First-principles data

- orthorhombic Zr2ScN2 (space group Immm): phonons alone in PBEsol, at 300 K electron MFP at 300 K 5.0 nm
- rhombohedral NiMg3O4 (space group R-3m): HSE06 hybrid DFT computed band gap 5.2 eV
- tetragonal MoCu2O4 (space group I4_1/amd): r2SCAN+U D_calc 4.63 g/cm³, decomposition energy (negative if stable) 56 meV/atom
- Al2MgO4 spinel, temperature: 300: HSE06 hybrid DFT largest eigenvalue of the κ_l tensor at 300 K (HSE06 + BTE) 36.10 W/(m·K), mean phonon thermal conductivity κ_ph at 300 K for isotopically pure material (Boltzmann transport, HSE06) 36.67 W/(m·K), relative weight of the four-phonon channel in the scattering of phonons that carry heat, from HSE06-based Boltzmann transport at 300 K 2.5 %, phonon MFP at 50% of cumulative κ_L at 300 K from the HSE06 Boltzmann transport equation 88.9 nm, phonon thermal conductivity along a at 300 K from the BTE with HSE06 force constants 36.10 W/(m·K), bb component of the lattice thermal conductivity tensor at 300 K (BTE with HSE06 force constants) 36.10 W/(m·K); vs lab value: thermal conductivity = 14.6 W/(m K) (spinel, 300 K)
- ludwigite-type Ni2CrO5B: r2SCAN+U modulus of rigidity 93 GPa, Young's modulus E 242 GPa
- ZnInAsTe (space group Pmn21), bands: hse06, direction: fastest, kelvin: 300, field: 100, length: 50: ensemble Monte Carlo (on r2SCAN's valleys corrected by HSE06) transient electron drift velocity averaged over the initial 50 nm at 100 kV/cm 5.40 10⁷ cm/s, electron mobility parallel to the electric field (Monte Carlo) 4200 cm² V⁻¹ s⁻¹
- monoclinic Zr3Sc2N4 (space group C2/m): r2SCAN meta-GGA minimum over directions of the r2SCAN phonon-limited resistivity ρ at 300 K 29.34 micro-ohm cm, maximum-to-minimum directional resistivity ratio from the r²SCAN functional 1.58, r2SCAN electron-phonon resistivity at 77 K in the Ziman approximation 2.78 micro-ohm cm, temperature coefficient of the phonon-limited resistivity at 300 K in r2SCAN 0.442 % per K, Drude relaxation time at 300 K (r2SCAN) 11.9 fs, intraband plasma energy at the r2SCAN level 3.40 eV
- calcium ferrite-type In2SrO4: r2SCAN meta-GGA D_calc 6.81 g/cm³, decomposition energy (negative if stable) -65 meV/atom, cohesive energy (E_coh) 4.79 eV atom⁻¹
- monoclinic MgLaSrSbO6 (space group Pc): r2SCAN meta-GGA volume 13 Å^3/atom
- orthorhombic Ti2ZrPb3O9 (space group Pmm2): HSE06 hybrid DFT computed band gap 3.4 eV
- tetragonal AlIn5Hf4 (space group P4/m): r2SCAN meta-GGA E_f -0.3 eV atom⁻¹
- tetragonal BeCa2Si2O7 (space group P-42_1m): r2SCAN meta-GGA D_calc 3.12 g/cm³, decomposition energy (negative if stable) -11 meV/atom, cohesive energy (E_coh) 6.32 eV atom⁻¹; vs lab value: density = 3.113 g/cm³ (gugiaite, X-ray density)